Simulation summary

We ran G0W0@r2SCAN on NbO2 (P21/c, monoclinic) (start: r²SCAN) and found that its G0W0 electron inelastic mean free path at 5 eV is 0.3 nm.